{"formula": "the gas-phase dissociative electron attachment e⁻ + MoH(CO)5 → MoH(CO)4⁻ + CO", "xc": "r2SCAN-D4//ωB97X-D3(BJ)", "remark": "not checked against measurements", "thermochemical threshold energy at 0 K [eV]": -1.51}
{"formula": "CH3NCH_ads → CH2NCH_ads + H_ads on silicon-terminated CoSi2(111)", "xc": "r2SCAN+rVV10//rev-vdW-DF2", "remark": "the same calculation in rev-vdW-DF2 missed its lab check", "activation barrier from the adsorbed reactant [eV]": 1.48}